Calculated properties

single Mo adatom on hydroxylated α-Al2O3(0001), with 15.3 bridging OH per nm², unreacted adsorbed state
functional: r2SCAN+rVV10
remark: this method missed its lab check; rests on an intact structure that is metastable against reacting with the surface
adatom binding energy Eb, free-atom reference (positive = bound): 0.55 eV

one adsorbed In atom on an Mo(110) substrate, unreacted adsorbed state
functional: RPBE
remark: the same calculation in r2SCAN+rVV10 missed its lab check
adatom binding energy Eb, free-atom reference (positive = bound): 2.57 eV

single Ir adatom supported on a WSe2 monolayer sheet, unreacted adsorbed state
functional: r2SCAN+rVV10
remark: this method missed its lab check
adatom binding energy Eb, free-atom reference (positive = bound): 2.54 eV

single W adatom on Si(100)-(2×1), with one OH and one H on each dimer, and every OH on the same side of the row, surface reaction allowed
functional: rev-vdW-DF2
remark: the same calculation in r2SCAN+rVV10 missed its lab check; an atom lies within the surface; it reacts with the surface, and a lower structure may well be missing
adatom binding energy Eb, free-atom reference (positive = bound): 4.92 eV

single Co adatom on the adsorbate-free Ti-terminated TiN(111) face, unreacted adsorbed state
functional: RPBE
remark: the same calculation in r2SCAN+rVV10 missed its lab check; the slab's magnetism may be an artefact
adatom binding energy Eb, free-atom reference (positive = bound): 3.96 eV